a-InGaZnO4 with OH coverage of 6.9 nm⁻², Zn atom (bonded to 3 O of the surface) of the adsorbed product of the step O-H* + O-ZnEt* → (O)2Zn* + C2H6 (earlier: ZnEt2 binds at O-H and loses Et as C2H6), 0.86 nm⁻² coverage by HSE06 ΔSCF on r2SCAN+rVV10 geometries (remark: its lab check passed, but had no case like this; one small patch, and a learned potential made the glass; the surface is metastable, as it has a lower form; the product may have lower forms) → Zn 2p3/2 core-level shift with respect to the substrate line 1.48 eV